Computed values

When a thin (010)-oriented layer of BaAg intermetallic (about 10 Å thick, with copper in place of the outermost silver) is calculated with DFT-PBEsol, the density of states N(E) averaged over approximately E_F ± 0.2 eV is 0.722 states/eV per atom.
When the (001) facet of Ti4W intermetallic (P21/m) (6.9 Å slab) is calculated with DFT (r2SCAN), the density of states N(E) averaged over approximately E_F ± 0.2 eV is 1.332 states/eV per atom.